Simulation summary

compound	system	theory	remark	nuclear quadrupole interaction constant C_Q(¹¹⁵In) [MHz]
amorphous InGaZnO$_4$ cooled from the melt at 270 K/ps	In atom (bonded to 5 O; to 6 O without the defect; 2.50 Å from the defect) at an O vacancy (charge +2; the missing O was bonded to 3 In; nearest metals In at 2.3 Å, In at 2.5 Å, In at 2.7 Å, In at 3.2 Å and Ga at 3.5 Å)	HSE06 on r2SCAN geometries	such values missed their lab check, which had only other elements; a learned potential made the glass	-271
In-Ga-Zn oxide (amorphous, 10:1:1 metal atomic ratio)	In atom (bonded to 6 O at 2.13 to 2.29 Å), defect-free, quenched sample 2	r2SCAN with semicore states	such values missed their lab check, which had only other elements; a learned potential made the glass	165
amorphous InGaO_x (In/Ga = 1/1)	In atom (bonded to 5 O; 2.50 Å from the defect) at an O vacancy (charge +2; the missing O was bonded to 4 In; nearest metals In at 2.1 Å, In at 2.2 Å, In at 2.5 Å, In at 2.7 Å and Ga at 3.7 Å)	LAK on r2SCAN geometries	such values missed their lab check, which had only other elements; a learned potential made the glass; the sign means little, as η is near 1	211
amorphous In-Zn oxide (In:Zn = 2:1)	In atom (bonded to 6 O at 2.10 to 2.36 Å), defect-free, quenched sample 2	r2SCAN with semicore states	such values missed their lab check, which had only other elements; a learned potential made the glass	234